* Cd2SiGeP4 [I-4]: DFT-r2SCAN longitudinal speed of sound in a polycrystal 5.590 km/s, transverse speed of sound in a polycrystal 3.100 km/s, elastic Debye temperature 367.8 K
* Ti6NbMo2Ni3 [Cmmm]: DFT-PBEsol (remark: doubtful: it relaxed to a cell whose proportions differ from the given one's by over 8%) longitudinal speed of sound in a polycrystal 5.815 km/s, transverse speed of sound in a polycrystal 2.780 km/s, elastic Debye temperature 382.0 K
* ScPdAgZn [F-43m]: MACE-MPA-0 (machine-learned potential) longitudinal speed of sound in a polycrystal 3.760 km/s, transverse speed of sound in a polycrystal 1.394 km/s, elastic Debye temperature 182.6 K
* Sr4Cd3AgIn4 [Pm]: DFT-PBEsol longitudinal speed of sound in a polycrystal 3.448 km/s, transverse speed of sound in a polycrystal 1.976 km/s, elastic Debye temperature 215.9 K
* Ca2CuSi [Fm-3m]: PET-OMAD-S (machine-learned potential) longitudinal speed of sound in a polycrystal 4.863 km/s, transverse speed of sound in a polycrystal 2.581 km/s, elastic Debye temperature 308.8 K
* ZnCd2 [Fm-3m]: PET-OMat-S (machine-learned potential) longitudinal speed of sound in a polycrystal 2.775 km/s, transverse speed of sound in a polycrystal 1.042 km/s, elastic Debye temperature 124.3 K
* Cs2Pb2Br3Cl3 [Cm]: DFT (LDA) (remark: doubtful: it relaxed to a cell whose proportions differ from the given one's by over 8%) longitudinal speed of sound in a polycrystal 2.669 km/s, transverse speed of sound in a polycrystal 1.339 km/s, elastic Debye temperature 140.1 K
* La2Cu2Al5Ga [Amm2]: DFT-PBEsol longitudinal speed of sound in a polycrystal 5.596 km/s, transverse speed of sound in a polycrystal 3.309 km/s, elastic Debye temperature 408.8 K
* Al2Ga2P2AsSb [Pmm2]: PET-MAD-S 1.6+D3(BJ) (machine-learned potential) longitudinal speed of sound in a polycrystal 5.448 km/s, transverse speed of sound in a polycrystal 3.107 km/s, elastic Debye temperature 363.3 K
* CsCl-type YAl: PET-OMAD-S (machine-learned potential) longitudinal speed of sound in a polycrystal 5.061 km/s, transverse speed of sound in a polycrystal 2.920 km/s, elastic Debye temperature 341.2 K
* AuAlSeS [P-1]: DFT-PBEsol longitudinal speed of sound in a polycrystal 4.095 km/s, transverse speed of sound in a polycrystal 2.142 km/s, elastic Debye temperature 262.6 K
* Fe3In [Pm-3m]: MACE-MPA-0 (machine-learned potential) longitudinal speed of sound in a polycrystal 5.336 km/s, transverse speed of sound in a polycrystal 2.827 km/s, elastic Debye temperature 390.4 K
* La2AgCu [Fm-3m]: MACE-MPA-0 (machine-learned potential) longitudinal speed of sound in a polycrystal 3.144 km/s, transverse speed of sound in a polycrystal 1.482 km/s, elastic Debye temperature 166.7 K
* Sc6BiSb2S3 [C2/m]: DFT-PBEsol longitudinal speed of sound in a polycrystal 5.276 km/s, transverse speed of sound in a polycrystal 3.008 km/s, elastic Debye temperature 362.7 K
* TaWRu [Amm2]: DFT-PBEsol longitudinal speed of sound in a polycrystal 5.077 km/s, transverse speed of sound in a polycrystal 2.607 km/s, elastic Debye temperature 347.9 K
* MgZnGe2O6 [R3]: DFT (LDA) longitudinal speed of sound in a polycrystal 7.427 km/s, transverse speed of sound in a polycrystal 3.922 km/s, elastic Debye temperature 615.0 K
* half-Heusler ZrNiGe: PET-OMat-S (machine-learned potential) longitudinal speed of sound in a polycrystal 5.758 km/s, transverse speed of sound in a polycrystal 3.244 km/s, elastic Debye temperature 418.5 K
* TiCrNiAl [F-43m]: PET-OMat-S (machine-learned potential) longitudinal speed of sound in a polycrystal 6.199 km/s, transverse speed of sound in a polycrystal 3.224 km/s, elastic Debye temperature 453.8 K
* MgAgNiAl [F-43m]: PET-OMat-S (machine-learned potential) longitudinal speed of sound in a polycrystal 5.024 km/s, transverse speed of sound in a polycrystal 2.546 km/s, elastic Debye temperature 344.4 K
* TaNb5Si4 [P4/m]: DFT-PBEsol longitudinal speed of sound in a polycrystal 6.788 km/s, transverse speed of sound in a polycrystal 3.897 km/s, elastic Debye temperature 516.1 K
* LiZrRhSn [F-43m]: SevenNet-l3i5 (machine-learned potential) longitudinal speed of sound in a polycrystal 4.637 km/s, transverse speed of sound in a polycrystal 1.910 km/s, elastic Debye temperature 250.3 K
* NaCdBi [F-43m]: DFT-PBEsol longitudinal speed of sound in a polycrystal 2.795 km/s, transverse speed of sound in a polycrystal 1.488 km/s, elastic Debye temperature 160.5 K
* LaAgGaIn [F-43m]: MACE-MPA-0 (machine-learned potential) longitudinal speed of sound in a polycrystal 3.126 km/s, transverse speed of sound in a polycrystal 1.330 km/s, elastic Debye temperature 156.5 K
* NbAlCo4 [F-43m]: DFT-r2SCAN (remark: doubtful) longitudinal speed of sound in a polycrystal 5.286 km/s, transverse speed of sound in a polycrystal 1.741 km/s, elastic Debye temperature 254.3 K